Computed values

[rev-vdW-DF2] CH₃ adsorbed on CH₃-covered Ir(111) (initial coverage 7.8 per nm²), lateral cell area: 1.03 nm²: shortest interfacial C–Ir bond, adsorbate C to surface Ir = 2.11 Å, largest C-H bond length inside the adsorbate = 1.10 Å